optB86b-vdW run on tin diselenide in P-3c1 finished: total magnetic moment per atom = 0.00 μ_B/atom
GGA-PBE run on L10 PtZn(101) finished: surface formation energy = 1.26 J/m^2
r2SCAN meta-GGA run on ordered Cd1.5Zn1.5B2O6 in R3 finished: crystal density = 5.06 g/cc, energy above the convex hull of competing phases = 28 meV atom⁻¹, E_coh per atom = 5.01 eV/atom
GGA-PBE run on SrCu(0001) in P63/mmc finished: WF = 2.69 eV
r²SCAN+rVV10 run on CaThBi4 in Cmcm finished: total magnetic moment per atom = 0.00 μ_B/atom
r²SCAN+rVV10 run on Ga2Se2S in Cc finished: total magnetic moment per atom = 0.00 μ_B/atom
r2SCAN meta-GGA run on B2 LuIr(110) finished: WF = 4.05 eV
PBEsol run on Si: the Si(001) surface with 1 Cl, 1 Ge and 3 Si added, structure 080e45 finished: ΔE vs. initial structure = -0.48 eV